r2SCAN ΔSCF on r2SCAN+rVV10 geometries run on hydroxyl-covered monoclinic HfO2(-111) with OH densities of 2.3 nm⁻² (terminal) and 2.3 nm⁻² (bridging), C atom (in C8H13HfO; bonded to H, 2 C and Hf; one of 4 alike) of the adsorbed product of the step O-H* + Hf(MeCp)2Me(OMe) → O-Hf(MeCp)Me(OMe)* + MeCpH, surface coverage 0.76 nm⁻² (remark: not checked against measurements; the product may have lower forms) finished: core-level C 1s binding-energy shift (relative to C bonded to H, 2 C and Hf in gaseous Hf(MeCp)2Me(OMe), 1.42, 1.42 and 2.50 Å from its heavy neighbours) = -0.20 eV, initial-state part of the C 1s shift (relative to C bonded to H, 2 C and Hf in gaseous Hf(MeCp)2Me(OMe), 1.42, 1.42 and 2.50 Å from its heavy neighbours) = 0.57 eV, final-state (screening) part of the C 1s shift (relative to C bonded to H, 2 C and Hf in gaseous Hf(MeCp)2Me(OMe), 1.42, 1.42 and 2.50 Å from its heavy neighbours) = -0.77 eV
r2SCAN ΔSCF on r2SCAN+rVV10 geometries run on (101)-oriented α-cristobalite SiO2 with surface concentrations of 2.4 × 10¹⁴ OSi(CH3)3/cm² and 2.4 × 10¹⁴ OH/cm², C atom (in C3H6O; bonded to 3 H and C; one of 2 alike) of reacted acetone (turned into C4H9O (with CH3 from the slab, on Si)), surface coverage 0.61 nm⁻² (remark: not checked against measurements; one of several forms of this termination; other products may be lower) finished: core-level C 1s binding-energy shift (relative to C bonded to 3 H and C in gaseous acetone) = -1.95 eV, initial-state part of the C 1s shift (relative to C bonded to 3 H and C in gaseous acetone) = -0.83 eV, final-state (screening) part of the C 1s shift (relative to C bonded to 3 H and C in gaseous acetone) = -1.12 eV
PBEsol ΔSCF on r2SCAN+rVV10 geometries run on bare Si(100) slab with p(2×2) dimer buckling, C atom (bonded to 3 H and N; one of 3 alike) of intact adsorbed NMe3, surface coverage 0.85 nm⁻² (remark: not checked against measurements) finished: core-level C 1s binding-energy shift (relative to C bonded to 3 H and N in gaseous NMe3) = -0.14 eV
PBEsol ΔSCF on r2SCAN+rVV10 geometries run on hydroxylated (0001) surface of α-Al2O3 with a bridging OH density of 15.3 nm⁻², C atom (bonded to H, O and 2 C; C-O 1.43 Å, C-C 1.52 Å; one of 3 alike) of intact adsorbed Ti(OiPr)4, surface coverage 0.73 nm⁻² (remark: not checked against measurements) finished: core-level C 1s binding-energy shift (relative to C bonded to H, O and 2 C in gaseous Ti(OiPr)4) = -0.72 eV
RPBE ΔSCF on r2SCAN+rVV10 geometries run on clean Ir(111) surface, C atom (bonded to H and 2 C, and to Ir of the surface; C-C 1.48 to 1.52 Å, C-surface Ir 2.12 Å; one of 3 alike) of intact adsorbed CpH, surface coverage 0.98 nm⁻² (remark: not checked against measurements) finished: core-level C 1s binding-energy shift (relative to C bonded to H and 2 C in gaseous CpH, 1.35 and 1.46 Å from its heavy neighbours, after adding the adsorbate-free surface's work function) = -1.22 eV
PBEsol ΔSCF on HSE06 geometries run on SiO2 on the polar faces of 4H-SiC (model 2), C atom (bonded to 4 Si at 1.85 to 1.89 Å; 0.7 Å into the 4H-SiC from the interface at the C face (000-1) of 4H-SiC) in a stack (remark: atoms' shifts narrowly missed their lab check; one small model of the interface) finished: core-level C 1s binding-energy shift (relative to the mean line inside the 4H-SiC) = 0.31 eV, initial-state part of the C 1s shift (relative to the mean line inside the 4H-SiC) = 0.08 eV, final-state (screening) part of the C 1s shift (relative to the mean line inside the 4H-SiC) = 0.23 eV
r2SCAN ΔSCF on r2SCAN+rVV10 geometries run on Ru(0001), with a quarter layer of O in hcp hollows (2×2), C atom (bonded to 3 H and O; one of 4 alike) of intact adsorbed Hf(OMe)4, coverage 0.99 per nm² (remark: not checked against measurements) finished: core-level C 1s binding-energy shift (relative to C bonded to 3 H and O in gaseous Hf(OMe)4, after adding the adsorbate-free surface's work function) = -0.93 eV, initial-state part of the C 1s shift (relative to C bonded to 3 H and O in gaseous Hf(OMe)4, after adding the adsorbate-free surface's work function) = 0.84 eV, final-state (screening) part of the C 1s shift (relative to C bonded to 3 H and O in gaseous Hf(OMe)4, after adding the adsorbate-free surface's work function) = -1.77 eV
PBEsol ΔSCF on r2SCAN+rVV10 geometries run on clean Mo(110) surface, C atom (bonded to 3 H and C) of intact adsorbed EtSH, surface coverage 0.89 nm⁻² (remark: not checked against measurements; at best metastable, as a reacted form is lower; the hole is probably overscreened in this small cell; a charge-transfer final state, so the main line may lie higher) finished: core-level C 1s binding-energy shift (relative to C bonded to 3 H and C in gaseous EtSH, after adding the adsorbate-free surface's work function) = -0.90 eV
r2SCAN ΔSCF on r2SCAN+rVV10 geometries run on bare, distorted (100) surface of cubic TaN, C atom (bonded to O and 2 C) of intact adsorbed hexafluoroacetylacetone (enol), surface coverage 0.65 nm⁻² (remark: not checked against measurements; the thin slab distorts; the surface is metastable, as it has a lower form; the slab is probably too thin, so it may be 0.4 eV off) finished: core-level C 1s binding-energy shift (relative to C bonded to O and 2 C in gaseous Hhfac, 1.23, 1.43 and 1.54 Å from its heavy neighbours, after adding the adsorbate-free surface's work function) = -4.66 eV, initial-state part of the C 1s shift (relative to C bonded to O and 2 C in gaseous Hhfac, 1.23, 1.43 and 1.54 Å from its heavy neighbours, after adding the adsorbate-free surface's work function) = -1.41 eV, final-state (screening) part of the C 1s shift (relative to C bonded to O and 2 C in gaseous Hhfac, 1.23, 1.43 and 1.54 Å from its heavy neighbours, after adding the adsorbate-free surface's work function) = -3.25 eV
PBEsol ΔSCF on r2SCAN+rVV10 geometries run on clean W(110) surface, C atom (bonded to 2 H, C and Ru, and to 2 W of the surface) of intact adsorbed (2,4-dimethylpentadienyl)(ethylcyclopentadienyl)ruthenium, surface coverage 0.88 nm⁻² (remark: not checked against measurements; partly dissociated, with a bond stretched by over 18%) finished: core-level C 1s binding-energy shift (relative to C bonded to 2 H, C and Ru in gaseous Ru(EtCp)(dmpd), after adding the adsorbate-free surface's work function) = 0.48 eV
RPBE ΔSCF on r2SCAN+rVV10 geometries run on clean (001) face of TiSi2 in the C54 structure, C atom (bonded to 3 H and Ga) of intact adsorbed GaMe3, surface coverage 0.64 nm⁻² (remark: not checked against measurements; the thin slab distorts; the surface is metastable, as it has a lower form; at best metastable, as a reacted form is lower) finished: core-level C 1s binding-energy shift (relative to C bonded to 3 H and Ga in gaseous GaMe3, after adding the adsorbate-free surface's work function) = -2.31 eV
HSE06 ΔSCF on r2SCAN geometries run on beta-Ga2O3 (No. 12), chlorine–carbon defect pair (Cl_O–C_O), charge -1, on the O site with 4 Ga at 1.87 to 2.07 Å and the O site with 3 Ga at 1.84 to 1.94 Å, atom: C with 4 Ga at 1.88 to 1.95 Å, part of the defect (remark: such values missed their lab check) finished: core-level C 1s binding-energy shift (relative to interstitial C at charge +4) = -11.89 eV